Simulation summary

DFT-HSE06 run on BCoPtY2 (P4/mmm, No. 123), (110) in-plane biaxial strain of +3%, no out-of-plane cell relaxation finished: minimum optical phonon frequency ω_min at the Γ point (imaginary modes negative) = -61.51 1/cm
DFT-r2SCAN run on LaBiO2Cl2 (P4mm) finished: electron effective mass m* = 0.34 m0